Computed values

Calculations on hexagonal K₆ZnSe₄ [No. 186] with r2SCAN+rVV10 yield a mass density of 2.95 g/cc, an E_hull (compound itself excluded from the hull) of -20 meV atom⁻¹ and an energy of cohesion of 2.92 eV/atom. Calculations on chalcopyrite CuInSe2 [I-42d] with r2SCAN yield a mass density of 5.68 g/cc, an E_hull (compound itself excluded from the hull) of -36 meV atom⁻¹ and an energy of cohesion of 3.40 eV/atom. In experiments on it, the density is 5.75 g/cm³ and the cohesive energy is 3.239 eV per atom (mass spectrometry). With vdW-DF-cx, we obtain for Ba2CuZn [P63/mmc] a mass density of 4.77 g/cc and an electronic DOS g(E_F) of 0.87 per eV per atom. Calculations on rhombohedral Sb₂Se₂S [No. 166] with r2SCAN+D4 yield a mass density of 5.46 g/cc and an E_hull (compound itself excluded from the hull) of 25 meV atom⁻¹. With r2SCAN, we obtain for NaIrGe [Pnma] a mass density of 9.16 g/cc, an E_hull (compound itself excluded from the hull) of 101 meV atom⁻¹, an energy of cohesion of 4.35 eV/atom and an electronic DOS g(E_F) of 0.28 per eV per atom. Calculations on cubic La₃AsO [No. 221] with r2SCAN+rVV10 yield a mass density of 7.11 g/cc, an E_hull (compound itself excluded from the hull) of 251 meV atom⁻¹, an energy of cohesion of 5.45 eV/atom and an electronic DOS g(E_F) of 0.95 per eV per atom. Calculations on orthorhombic HfMoN₂ [No. 62] with r2SCAN yield a mass density of 11.61 g/cc, an E_hull (compound itself excluded from the hull) of 9 meV atom⁻¹, an energy of cohesion of 6.68 eV/atom and an electronic DOS g(E_F) of 0.25 per eV per atom. With r2SCAN+rVV10, we obtain for alpha-TiNBr [Pmmn] a mass density of 4.30 g/cc, an E_hull (compound itself excluded from the hull) of -46 meV atom⁻¹ and an energy of cohesion of 5.36 eV/atom. Calculations on monoclinic NiCrTe₂ [No. 14] with r2SCAN+rVV10 yield a mass density of 6.85 g/cc, an E_hull (compound itself excluded from the hull) of 74 meV atom⁻¹, an energy of cohesion of 3.68 eV/atom and an electronic DOS g(E_F) of 0.28 per eV per atom. Calculations on orthorhombic Sc₂Ti₃Si₄ [No. 62] with r2SCAN yield a mass density of 3.88 g/cc, an E_hull (compound itself excluded from the hull) of 8 meV atom⁻¹, an energy of cohesion of 5.39 eV/atom and an electronic DOS g(E_F) of 0.75 per eV per atom. With r2SCAN, we obtain for tetragonal Gd₂HgS₄ [No. 122] a mass density of 6.00 g/cc, an E_hull (compound itself excluded from the hull) of 61 meV atom⁻¹ and an energy of cohesion of 4.59 eV/atom. With r2SCAN, we obtain for tetragonal ordered W₀.₈Mo₀.₂ [No. 87] a mass density of 17.41 g/cc, an E_hull (compound itself excluded from the hull) of 3 meV atom⁻¹, an energy of cohesion of 7.50 eV/atom and an electronic DOS g(E_F) of 0.41 per eV per atom. With r2SCAN+rVV10, we obtain for Hf3CuGa3 [C2/m] a mass density of 11.15 g/cc, an E_hull (compound itself excluded from the hull) of 20 meV atom⁻¹, an energy of cohesion of 5.29 eV/atom and an electronic DOS g(E_F) of 0.62 per eV per atom. Calculations on triclinic Rb₁₆K₇CrRh₈Cl₄₈ [No. 1] with r2SCAN yield a mass density of 2.73 g/cc, an E_hull (compound itself excluded from the hull) of 39 meV atom⁻¹ and an energy of cohesion of 3.28 eV/atom. Calculations on CoSn-type PtTl (non-spin-polarized) with r2SCAN yield a mass density of 15.17 g/cc, an energy of cohesion of 4.03 eV/atom and an electronic DOS g(E_F) of 0.271 per eV per atom. With r2SCAN+rVV10, we obtain for orthorhombic Sc₅Sb₃ [No. 62] a mass density of 5.31 g/cc, an E_hull (compound itself excluded from the hull) of -23 meV atom⁻¹, an energy of cohesion of 4.67 eV/atom and an electronic DOS g(E_F) of 0.61 per eV per atom. With r2SCAN, we obtain for Hf2PdSb3 [P-4m2] a mass density of 10.38 g/cc, an E_hull (compound itself excluded from the hull) of 91 meV atom⁻¹, an energy of cohesion of 4.61 eV/atom and an electronic DOS g(E_F) of 0.45 per eV per atom. Calculations on triclinic Mg₇Sb₁₀O₁₈Br₈ [No. 2] with r2SCAN+U+rVV10 yield a mass density of 4.76 g/cc and an E_hull (compound itself excluded from the hull) of -12 meV atom⁻¹. With r2SCAN, we obtain for ScNiAl2 [Cmcm] a mass density of 4.15 g/cc, an E_hull (compound itself excluded from the hull) of -51 meV atom⁻¹, an energy of cohesion of 4.65 eV/atom and an electronic DOS g(E_F) of 0.40 per eV per atom. Calculations on BaAg2BiSb [P4/nmm] with r2SCAN+rVV10 yield a mass density of 8.19 g/cc, an E_hull (compound itself excluded from the hull) of -1 meV atom⁻¹, an energy of cohesion of 3.34 eV/atom and an electronic DOS g(E_F) of 0.27 per eV per atom. With r2SCAN+rVV10, we obtain for BiSe2 [C2/m] a mass density of 7.30 g/cc, an E_hull (compound itself excluded from the hull) of 15 meV atom⁻¹ and an energy of cohesion of 3.00 eV/atom. Calculations on ScZr30Sn18Si5 [R-3m] with r2SCAN yield a mass density of 7.25 g/cc, an E_hull (compound itself excluded from the hull) of 33 meV atom⁻¹, an energy of cohesion of 5.47 eV/atom and an electronic DOS g(E_F) of 0.60 per eV per atom. Calculations on NiAs-type NiBi with r2SCAN yield a mass density of 11.55 g/cc, an E_hull (compound itself excluded from the hull) of 31 meV atom⁻¹, an energy of cohesion of 3.42 eV/atom and an electronic DOS g(E_F) of 0.63 per eV per atom. Calculations on orthorhombic VCo₂B₄ [No. 71] with r2SCAN yield a mass density of 6.55 g/cc, an E_hull (compound itself excluded from the hull) of -4 meV atom⁻¹, an energy of cohesion of 6.04 eV/atom and an electronic DOS g(E_F) of 0.30 per eV per atom.